First-principles data

monoclinic hafnia (space group P2₁/c), complex formed by a tungsten-on-hafnium substitution and a scandium-on-hafnium substitution, charge -1, spin 1, about C1 symmetry, nucleus: Hf with 7 O at 2.04 to 2.24 Å, 3.41 Å from the atom with the most spin; DD-PBE0 on HSE06 geometries; net spin on the atom (in its Voronoi cell): 0.003 electrons
4H-silicon carbide, complex formed by a chlorine-on-carbon substitution and a beryllium-on-silicon substitution, 4H polytype, charge 0, spin 1/2, on the hexagonal site of C and the quasi-cubic site of Si, about C1 symmetry, nucleus: C with 4 Si at 1.83 to 1.90 Å, 1.83 Å from the atom with the most spin, the lower in isotropic coupling's size of 2 such; r²SCAN on HSE06 geometries; net spin on the atom (in its Voronoi cell): 0.029 electrons